DFT results

PtS2 (Fd-3m) by r2SCAN → computed lowest direct band-gap energy E_dir 1.588 eV
CdIn2SnO6 (R3), uniaxial strain ε = -1.5% along [1-100] by r2SCAN → computed lowest direct band-gap energy E_dir 1.670 eV